According to rev-vdW-DF2, the band of the Si-O stretch of OH bonded to Si (3 modes per cell) at the reacting site after the step Si-O-H* + HfCl4 → Si-O-HfCl3* + HCl (earlier: SiCl4 binds at O-H and loses Cl as HCl, then H2O replaces the grafted group's Cl with OH, releasing HCl (three times)) on α-cristobalite SiO2(101) with 4.9 single silanols per nm² (1.6 nm² cell) (remark: the product may have lower forms) has a mean bond distance of the stretching bonds of 1.641 angstrom.